Simulation summary

At the DFT (PBEsol) level, monoclinic Mg2GeSiN4 [P2_1] shows a volume of 11 Å³ per atom. At the AM05 level, CoPd [P4/mmm] shows a volume of 13 Å³ per atom. According to MACE-MPA-0+D3(BJ) (machine-learned potential), trigonal LuYAl2O6 [P-3m1] has a volume of 12 Å³ per atom. At the revPBE+D3(BJ) level, SnGeO2S2 [Cmmm] (at 4 GPa) (remark: doubtful) shows a density of states within about 0.2 eV of the Fermi level of 0.127 states/eV per atom. According to PET-OMat-S (machine-learned potential), monoclinic La4Ga2N5 [C2/m] has a lowest optical phonon at the zone centre (negative if imaginary) of 30.99 cm⁻¹. At the DFT (PBE) level, tetragonal Sr2GaTaO6 [I4/m] (+1% biaxial strain in the (001) plane) (remark: without LO-TO splitting) shows a highest zone-center phonon frequency of 800 cm⁻¹. At the DFT (PBE) level, Sr2HgB2O6 [R-3m] (-2% biaxial strain in the (0001) plane) shows a volume of 13 Å³ per atom. According to DFT-LDA, trigonal NbSiC2 [P3m1] has a density of states within about 0.2 eV of the Fermi level of 0.247 states/eV per atom.